Simulation summary

[GGA-PBEsol] Fe₆Co₅Ni in Pmmm, +1.5% shear, axes [010] and [100]: net spin moment = 2.14 μB/atom
[PBE+U] CsLiCrO₃ in Cmcm: net spin moment = 0.00 μB/atom
[vdW-DF2] Ru3Si in Fm-3m: net spin moment = 0.39 μB/atom
[LAK] Ca2SbVO6 in P21/c: net spin moment = 0.18 μB/atom
[rev-vdW-DF2] H₂MnO₂ in C2/m, under uniaxial strain of +2% in the [100] direction: net spin moment = 0.00 μB/atom
[r2SCAN meta-GGA] Sr2Cu3O4Br2 in I4/mmm, +0.5% uniaxial strain along [001]: net spin moment = 0.09 μB/atom
[LAK] MgCoO3 in Pm-3m (remark: doubtful): net spin moment = 0.50 μB/atom
[GGA-PBE] Lu9V10Ge10 in Immm: net spin moment = 0.00 μB/atom
[GGA-PBE] SbInNi₂O₆ in R3, +3% equibiaxial strain in (0001): net spin moment = 0.00 μB/atom
[PBE+U] MnFeAlO₄ in Pnma: net spin moment = 0.00 μB/atom
[r2SCAN meta-GGA] MgCuO₂ in P3m1, P3m1 ordering, 25% unlike pairs: net spin moment = 0.24 μB/atom
[PW91] MnTaP₂ in P3̄m1: net spin moment = 0.48 μB/atom